{"compound": "dehydrated amorphous SiO₂ surface exposing strained silicon atoms and bearing 1.4 free OH groups per square nanometer", "system": "O atom (bonded to C and Si; accepting an H bond from O; one of 3 alike) of intact adsorbed (3-aminopropyl)triethoxysilane, at a coverage of 0.69/nm²", "method": "HSE06 ΔSCF on r²SCAN+rVV10 geometries", "remark": "its lab check passed, but had no case like this; one small patch, and a learned potential made the glass; the surface is metastable, as it has a lower form", "O 1s core-level binding energy (CLBE, from the surface's pre-adsorption vacuum level, aligned to one measured peak) [eV]": 538.17, "ΔBE(O 1s) vs. the substrate peak [eV]": 0.01}